With rev-vdW-DF2, we obtain for solid Ti(C12H14NO)2(NMe2)2 (C12H14NO has SMILES CC([O-])=CC(C)=Nc1ccc(C)cc1) (molecular crystal, SG P21/c, 4 f.u./primitive cell, hypothetical packing modeled on the Hf analog) an average length of the Ti–O bonds of 1.949 Å, an average length of the Ti–N bonds of 2.116 Å, a closest intermolecular C···H contact of 2.68 Å, a closest intermolecular H···H contact of 2.11 Å and a closest intermolecular C···C contact of 3.46 Å.